formula, system, functional, remark, IAO-derived net atomic charge q(O) in the ground state [e]
amorphous HfO2 film on amorphous InGa3Zn2O8, O atom (bonded to 3 Hf at 2.05 to 2.21 Å; 3.1 Å from the defect's centre; 3.4 Å into the amorphous HfO2 from the interface) at an O vacancy with added 2 F (charge 0; 1.4 Å into the amorphous HfO2 from the interface) in a stack, HSE06, one small model of the interface; includes a wider rearrangement of the stack, -0.78
SiO2/Si(111), "O atom (bonded to 2 Si at 1.62 to 1.66 Å with an angle of 136°; 3.6 Å from the defect's centre; 0.5 Å into the amorphous SiO2 from the interface) at a Si dangling bond (backed by three Si, a centre of the Pb family) (charge 0; spin moment 1 μB; 1.1 Å into the Si from the interface) in a stack", HSE06, one small model of the interface, -0.90
amorphous HfO2 film on amorphous InGaZn4O7, "O atom (bonded to 1 In at 2.00 Å, 1 Hf at 2.00 Å and 1 Zn at 2.04 Å; bonded to the added In; 1.2 Å into the amorphous HfO2 from the interface) at In on Hf's site (charge -1; 0.6 Å into the amorphous HfO2 from the interface) in a stack", HSE06, one small model of the interface, -0.91
amorphous HfO2 on monolayer WS2, O atom (bonded to 2 Hf at 1.89 to 2.07 Å with an angle of 144°; 0.0 Å from the defect's centre; 2.0 Å into the amorphous HfO2 from the interface) at an O dangling bond (backed by one Hf) (charge -1; 2.0 Å into the amorphous HfO2 from the interface) in a stack, HSE06 on HSE06+D3(BJ) geometries, one small model of the interface, -0.73
cation-terminated In0.5Ga0.5As(001) capped with Al2O3, O atom (bonded to 1 Si at 1.64 Å and 1 Al at 1.91 Å with an angle of 123°; bonded to the added Si; 0.4 Å into the amorphous Al2O3 from the interface) at a Ga dangling bond (backed by two As and one O) with Si in place of the Ga (charge +1; spin moment 1 μB; 0.5 Å into the In0.5Ga0.5As from the interface) in a stack, HSE06, one small model of the interface; the alloy is an ordered stand-in; the defect has rebonded away from its first site, -0.83
HfO2/SiO2/(110) Si heterostructure, O atom (bonded to 1 Si at 1.63 Å and 1 Hf at 1.91 Å with an angle of 163°; 5.1 Å from the defect's centre; at the SiO2/HfO2 interface nearest the channel's lower face) at interstitial H (charge -1; 0.6 Å into the amorphous SiO2 from the SiO2/HfO2 interface nearest the channel's lower face) in a stack, HSE06, one small model of the interface, -0.80
amorphous Al2O3 film on amorphous In3GaZn2O8, O atom (bonded to 1 Zn at 1.98 Å and 3 In at 2.14 to 2.36 Å; 4.6 Å from the defect's centre; 2.5 Å into the amorphous In3GaZn2O8 from the interface) at an O vacancy (charge +2; 5.2 Å into the amorphous In3GaZn2O8 from the interface) in a stack, HSE06, one small model of the interface; includes a wider rearrangement of the stack, -0.96
amorphous SiO2 film on amorphous InGaZnO4, added O atom (bonded to 2 Si at 1.59 to 1.73 Å with an angle of 148°; 1.6 Å into the amorphous SiO2 from the interface) at interstitial O (charge -2; 1.6 Å into the amorphous SiO2 from the interface) in a stack, HSE06, one small model of the interface; includes a wider rearrangement of the stack; atoms move off their sites, -0.90